Computed values

C18H14O2S2 (P-1) by HSE06+D3(BJ) => calculated Eg^dir 1.778 eV, hole effective mass mh* harmonically averaged over directions 1.683 mₑ
Ru3Ge (Fm-3m) by PBEsol => enthalpy of formation 0.19 eV per atom